| crystal | symmetry | functional | average distance from the Sn site to its 5 nearest neighbors [Å] |
|---|---|---|---|
| SnGeO3 | #11 | HSE06+D3 | 2.450 |